dibarium nitride (Ba2N) [R-3m], (11-20) surface plane, film 9.9 angstroms in thickness; GGA-PBEsol; work function Φ 2.18 eV
TaNb2N3 [Amm2], (010) surface plane, film 4.4 angstroms in thickness; rev-vdW-DF2; work function Φ 4.28 eV